PET-MAD predicts that the (0001) surface of Y3IrPt2Sn3 in P-62m has a MLIP molecular adsorption energy of CH₄ (MLIP-relaxed structures) of -0.28 eV and a co-adsorption energy of neighbouring CH₄ fragments from a machine-learning interatomic potential at its own optimised geometries of -1.44 eV.

r²SCAN predicts that Fe8Co15B6 in Fm-3m has a largest atomic magnetic moment of 2.47 μB, a magnetization of 1.78 T, an absolute value of the spin polarization at E_F of 63 % and an energy gain of the FM state over the most stable alternative spin configuration of 32 meV per magnetic atom.

Our DFT code (r2SCAN) predicts that Si, doped with 10^19.47 cm⁻³ Ga, grown at 900 °C (remark: an upper limit) has a log10 of the compensating charge density in e/cm³ of 12.

Our DFT code (PBE, five facets) predicts that CuZn (B2) at Zn richness 1 has a percentage of {100} facets of 9.60 %, an area fraction of the dominant facets of 54.2 %, a spread in electron work function (EWF) of 145 meV and a mean surface stress ⟨f⟩ of 1.14 N/m.

r²SCAN predicts that FeCo₂Ni₃P₃ in Amm2 has an enthalpy of formation of -0.46 eV/atom.

Our DFT code (PBEsol) gives Si: the Si(001) surface with 1 B, 1 Cl and 2 Si added, structure 4af86b an energy change from the start of -0.63 eV.

PBE predicts that the (10-10) surface of hcp Rh in P63/mmc has a surface energy γ of 2.07 J/m2.

r²SCAN predicts that Mg₂Ir₅B₂As in P4/mbm has an enthalpy of formation of -0.46 eV/atom.

r2SCAN+rVV10 predicts that CsPd₂Pb₃ in P-6m2 has an enthalpy of formation of -0.22 eV/atom.

the study of adsorption in HSE06 (starting from r2SCAN+rVV10's structures) gives the (001) surface of CuIn5Se8 in P-42m a HSE06 adsorption energy of CO of -0.41 eV.

VASP (PBEsol with hybrid band edges) gives silicon (dopant: boron, concentration: 10^18.6 atoms/cm³, growth temperature: 1125 °C) a log₁₀ of the valence-band hole concentration in cm⁻³ of 18.60, a log10 of the compensating charge density in e/cm³ of 12.44, a solid solubility as log10(atoms/cm³) of 19.83 and a chemical potential excess over saturation of -0.500 eV.

r²SCAN predicts that Sc₂Pt in Pnma has an enthalpy of formation of -1.05 eV/atom.

r²SCAN gives YZrNi₂ in Pmn2₁ a net spin moment of 0.00 Bohr magnetons per atom.

r²SCAN predicts that La2ZnTiO6 in Fm-3m has a net spin moment of 0.00 Bohr magnetons per atom.

the study of adsorption in BEEF-vdW (on RPBE's structures) gives the (01-11) surface of ScCu2P2 in P-3m1 a BEEF-vdW ensemble spread in ΔE_ads(CH₃) of 0.10 eV.

Our DFT code (r2SCAN) gives 4H-SiC, doped with 10^20.52 cm⁻³ Al, grown at 2200 °C with anion share 0.9 and 10^−1 bar of hydrogen (remark: hydrogen from H2 or its compound with the anion, whichever gives it the lower chemical potential) a log₁₀ of the valence-band hole concentration in cm⁻³ of 20.52, a log10 of the compensating charge density in e/cm³ of 16.87 and a chemical potential excess over saturation of -0.118 eV.